Simulation summary

Within mTASK, Li4Cl3Br [Pm-3m] is found to have an onset of strong absorption (10 per μm) of 10.23 eV, a reflectance at 589 nm of 5.232 %, a refractive index at 589 nm of 1.593, an extinction coefficient at 589 nm of 0.000, a refractive index at 193 nm of 1.719 and an extinction coefficient at 193 nm of 0.000.

Within HSE, ordered CuInSe0.25S1.75 [Imm2, #44] is found to have an onset of strong absorption (10 per μm) of 2.443 eV, a reflectance at 589 nm of 23.36 %, a refractive index at 589 nm of 2.835, an extinction coefficient at 589 nm of 0.299, a refractive index at 193 nm of 2.491 and an extinction coefficient at 193 nm of 1.495.

ordered OsSi0.25Ge0.75 [R3, #146] was studied in evGW0@PBEsol, where its onset of strong absorption (10 per μm) equals 1.270 eV, its reflectance at 589 nm equals 49.15 %, its refractive index at 589 nm equals 5.023, its extinction coefficient at 589 nm equals 1.799, its refractive index at 193 nm equals 3.274 and its extinction coefficient at 193 nm equals 2.399.

BeCu2GeS4 [C2, #5] was studied in HSE, where its onset of strong absorption (10 per μm) equals 2.875 eV, its reflectance at 589 nm equals 23.34 %, its refractive index at 589 nm equals 2.869, its extinction coefficient at 589 nm equals 0.000, its refractive index at 193 nm equals 2.764 and its extinction coefficient at 193 nm equals 1.574.

Within AK13, ordered Zn0.2Cd0.8S [I-4, #82] is found to have an onset of strong absorption (10 per μm) of 3.907 eV, a reflectance at 589 nm of 14.70 %, a refractive index at 589 nm of 2.243, an extinction coefficient at 589 nm of 0.000, a refractive index at 193 nm of 2.296 and an extinction coefficient at 193 nm of 1.156.

Within revPBE0, Ba4Sr4CuAg3Sb4 [P-43m, #215] is found to have an onset of strong absorption (10 per μm) of 1.464 eV, a reflectance at 589 nm of 78.15 %, a refractive index at 589 nm of 1.006, an extinction coefficient at 589 nm of 3.794, a refractive index at 193 nm of 1.339 and an extinction coefficient at 193 nm of 2.029.

Within TASK, ordered AgBS0.5Se1.5 [P1, #1] is found to have an onset of strong absorption (10 per μm) of 3.375 eV, a reflectance at 589 nm of 22.50 %, a refractive index at 589 nm of 2.804, an extinction coefficient at 589 nm of 0.000, a refractive index at 193 nm of 2.312 and an extinction coefficient at 193 nm of 1.822.

Within r²SCAN, Cd2BiSbAs2O10 [P1, #1] is found to have an onset of strong absorption (10 per μm) of 4.216 eV, a reflectance at 589 nm of 12.76 %, a refractive index at 589 nm of 2.111, an extinction coefficient at 589 nm of 0.000, a refractive index at 193 nm of 2.073 and an extinction coefficient at 193 nm of 1.061.

Mg2SbAsSe6 [R3] was studied in HSE06+D3, where its onset of strong absorption (10 per μm) equals 2.475 eV, its reflectance at 589 nm equals 25.53 %, its refractive index at 589 nm equals 3.042, its extinction coefficient at 589 nm equals 0.004, its refractive index at 193 nm equals 2.263 and its extinction coefficient at 193 nm equals 1.442.

A neutral O self-interstitial (O_i) in SOD-zinc oxide (24-atom cell) was studied in GGA-PBEsol, where its onset of strong absorption (10 per μm) equals 2.919 eV, its reflectance at 589 nm equals 12.15 %, its refractive index at 589 nm equals 2.020, its extinction coefficient at 589 nm equals 0.277, its refractive index at 193 nm equals 1.910 and its extinction coefficient at 193 nm equals 0.405.

ordered Hg0.2Zn0.8S0.2Te0.7Se0.1 [C2, #5] was studied in HSE, where its onset of strong absorption (10 per μm) equals 2.393 eV, its reflectance at 589 nm equals 26.74 %, its refractive index at 589 nm equals 3.112, its extinction coefficient at 589 nm equals 0.285, its refractive index at 193 nm equals 1.988 and its extinction coefficient at 193 nm equals 2.223.

ordered Sc0.25Ga0.5Al0.25N [Ama2, #40] was studied in GGA-PBEsol, where its onset of strong absorption (10 per μm) equals 3.817 eV, its reflectance at 589 nm equals 20.21 %, its refractive index at 589 nm equals 2.634, its extinction coefficient at 589 nm equals 0.000, its refractive index at 193 nm equals 2.142 and its extinction coefficient at 193 nm equals 2.177.

ordered Sn0.5Ge0.5SeTe [P1, #1] was studied in GGA-PBEsol, where its onset of strong absorption (10 per μm) equals 1.268 eV, its reflectance at 589 nm equals 34.86 %, its refractive index at 589 nm equals 3.106, its extinction coefficient at 589 nm equals 1.488, its refractive index at 193 nm equals 1.397 and its extinction coefficient at 193 nm equals 1.868.

Within r²SCAN, Be2Si2NAs3 [C2, #5] is found to have an onset of strong absorption (10 per μm) of 2.544 eV, a reflectance at 589 nm of 32.38 %, a refractive index at 589 nm of 3.638, an extinction coefficient at 589 nm of 0.100, a refractive index at 193 nm of 1.938 and an extinction coefficient at 193 nm of 2.701.

Within GGA-PBEsol, Zn2SnSe3S [Cm, #8] is found to have an onset of strong absorption (10 per μm) of 1.918 eV, a reflectance at 589 nm of 28.93 %, a refractive index at 589 nm of 3.208, an extinction coefficient at 589 nm of 0.589, a refractive index at 193 nm of 2.077 and an extinction coefficient at 193 nm of 2.276.

Sn4SO7 [R3, #146] was studied in GGA-PBEsol, where its onset of strong absorption (10 per μm) equals 2.688 eV, its reflectance at 589 nm equals 21.21 %, its refractive index at 589 nm equals 2.664, its refractive index at 193 nm equals 2.340 and its extinction coefficient at 193 nm equals 1.002.

ordered Cd0.2Zn0.8O [I-4, #82] was studied in r²SCAN, where its onset of strong absorption (10 per μm) equals 2.599 eV, its reflectance at 589 nm equals 13.00 %, its refractive index at 589 nm equals 2.044, its refractive index at 193 nm equals 1.970 and its extinction coefficient at 193 nm equals 0.500.

iron(III) tantalate (FeTaO4) [C2/m, #12] was studied in HSE, where its onset of strong absorption (10 per μm) equals 4.603 eV, its reflectance at 589 nm equals 12.50 %, its refractive index at 589 nm equals 2.094, its extinction coefficient at 589 nm equals 0.000, its refractive index at 193 nm equals 2.175 and its extinction coefficient at 193 nm equals 0.792.

SnSeO5 [C2/c, #15] was studied in HSE, where its onset of strong absorption (10 per μm) equals 5.475 eV, its reflectance at 589 nm equals 7.303 %, its refractive index at 589 nm equals 1.741, its extinction coefficient at 589 nm equals 0.000, its refractive index at 193 nm equals 1.981 and its extinction coefficient at 193 nm equals 0.366.

Within HSE, Na3BiO4 [I4/mmm, #139] is found to have an onset of strong absorption (10 per μm) of 2.863 eV, a reflectance at 589 nm of 14.13 %, a refractive index at 589 nm of 2.205, an extinction coefficient at 589 nm of 0.000, a refractive index at 193 nm of 1.895 and an extinction coefficient at 193 nm of 0.996.

Within SCAN, Mg2Si [Fm-3m] is found to have an onset of strong absorption (10 per μm) of 2.405 eV, a reflectance at 589 nm of 44.02 %, a refractive index at 589 nm of 4.943, an extinction coefficient at 589 nm of 0.033 and an extinction coefficient at 193 nm of 2.210. Experimentally, it has a refractive index of 3.65.

Within GGA-PBEsol, ordered Rb0.5Cs0.5Au2P [F222, #22] is found to have an onset of strong absorption (10 per μm) of 1.310 eV, a reflectance at 589 nm of 39.34 %, a refractive index at 589 nm of 2.905, an extinction coefficient at 589 nm of 1.977, a refractive index at 193 nm of 1.541 and an extinction coefficient at 193 nm of 1.174.

Within revM06, CuGaBr4 [C2, #5] is found to have an onset of strong absorption (10 per μm) of 5.837 eV, a reflectance at 589 nm of 9.003 %, a refractive index at 589 nm of 1.857, an extinction coefficient at 589 nm of 0.000, a refractive index at 193 nm of 1.979 and an extinction coefficient at 193 nm of 0.420.

Within r²SCAN, Sn2Pb3STe4 [Imm2, #44] is found to have an onset of strong absorption (10 per μm) of 1.230 eV, a reflectance at 589 nm of 61.13 %, a refractive index at 589 nm of 5.113, an extinction coefficient at 589 nm of 3.904, a refractive index at 193 nm of 1.264 and an extinction coefficient at 193 nm of 1.718.